First-principles data

## corundum (Al2O3), defect pair of hafnium on the aluminum site and silicon on the aluminum site, charge 0, atom: Hf with 6 O at 2.02 to 2.17 Å and 1 Si at 2.52 Å, part of the defect
HSE06 ΔSCF on r²SCAN geometries results
remark: such values missed their lab check, which had only other elements; the frozen core may make Hf's shifts 10 to 20% too large
core-level Hf 4f binding-energy shift (relative to Hf on Al's site at charge +1): -2.31 eV

## all-amorphous HfO2-on-SiO2 stack, Hf atom (bonded to 1 H at 2.03 Å and 6 O at 2.05 to 2.19 Å; bonded to the added H; 3.5 Å into the amorphous HfO2 from the interface) at interstitial H (charge -1; 5.2 Å into the amorphous HfO2 from the interface) in a stack
r²SCAN ΔSCF on HSE06 geometries results
remark: atoms' shifts narrowly missed their lab check; one small model of the interface; includes a wider rearrangement of the stack; the frozen core made Hf's shifts 21% too large in test molecules
core-level Hf 4f binding-energy shift (relative to the same atom without the defect): -0.28 eV

## o-Hf0.5Zr0.5O2(100) on a-Al2O3, Hf atom (bonded to 6 O at 2.01 to 2.22 Å; 2.2 Å from the defect's centre; 1.1 Å into the orthorhombic Hf0.5Zr0.5O2 from the interface) at an O vacancy (charge +2; at the interface) in a stack
r²SCAN ΔSCF on HSE06 geometries results
remark: atoms' shifts narrowly missed their lab check; one small model of the interface; the alloy is an ordered stand-in; the frozen core made Hf's shifts 21% too large in test molecules
core-level Hf 4f binding-energy shift (relative to the same atom without the defect): 0.83 eV

## a-HfO2-coated WSe2 monolayer, Hf atom (bonded to 6 O at 1.96 to 2.23 Å; 4.9 Å from the defect's centre; 2.9 Å into the amorphous HfO2 from the interface) at interstitial H (charge +1; 1.7 Å into the amorphous HfO2 from the interface) in a stack
PBEsol ΔSCF on HSE06+D3(BJ) geometries results
remark: atoms' shifts narrowly missed their lab check; one small model of the interface; includes a wider rearrangement of the stack; the frozen core made Hf's shifts 21% too large in test molecules
core-level Hf 4f binding-energy shift (relative to the mean line inside the amorphous HfO2 without the defect): 0.18 eV
initial-state part of the Hf 4f shift (relative to the mean line inside the amorphous HfO2 without the defect): 0.18 eV
final-state (screening) part of the Hf 4f shift (relative to the mean line inside the amorphous HfO2 without the defect): 0.00 eV

## TiN(001)/m-HfO2(010)/TiN(001) (+7.5 O/nm²), Hf atom (bonded to 5 O at 2.03 to 2.27 Å and 1 N at 2.05 Å; bonded to the added N; 3.0 Å into the monoclinic HfO2(010) from the electrode's outer plane) at N on O's site (1.5 Å into the monoclinic HfO2(010) from the electrode's outer plane) in a stack
r²SCAN ΔSCF results
remark: atoms' shifts narrowly missed their lab check; one small model of the interface; includes a wider rearrangement of the stack; the frozen core made Hf's shifts 21% too large in test molecules
core-level Hf 4f binding-energy shift (relative to the same atom without the defect): -0.20 eV

## hafnium zirconium oxide HfZrO4 (Pc, No. 7), defect pair of carbon on the oxygen site and yttrium on the zirconium site, polar orthorhombic phase, Hf and Zr in alternate (001) planes, charge +1, on the O site with 2 Zr at 2.04 to 2.16 Å and 1 Hf at 2.13 Å, atom: Hf with 6 O at 2.01 to 2.27 Å and 1 C at 2.11 Å, 2.1 Å from the defect
HSE06 ΔSCF on r²SCAN geometries results
remark: such values missed their lab check, which had only other elements; the frozen core may make Hf's shifts 10 to 20% too large
core-level Hf 4f binding-energy shift (relative to the perfect crystal): -0.65 eV

## HfO2/Si(001) interface, Hf atom (bonded to 5 O at 1.99 to 2.29 Å and 1 Si at 3.15 Å; 3.2 Å from the defect's centre; 2.3 Å into the amorphous HfO2 from the interface) at a Si dangling bond (backed by three Si) (charge -1; 0.3 Å into the Si from the interface) in a stack
HSE06 ΔSCF results
remark: atoms' shifts narrowly missed their lab check; one small model of the interface; the frozen core made Hf's shifts 21% too large in test molecules
core-level Hf 4f binding-energy shift (relative to the mean line inside the amorphous HfO2 without the defect): -0.09 eV

## amorphous HfO2 on amorphous In3GaZn2O8, Hf atom (bonded to 5 O at 2.01 to 2.13 Å; 2.3 Å from the defect's centre; 1.0 Å into the amorphous HfO2 from the interface) at an O vacancy (charge 0; 0.4 Å into the amorphous HfO2 from the interface) in a stack
r²SCAN ΔSCF on HSE06 geometries results
remark: atoms' shifts narrowly missed their lab check; one small model of the interface; the frozen core made Hf's shifts 21% too large in test molecules
core-level Hf 4f binding-energy shift (relative to the same atom without the defect): -0.16 eV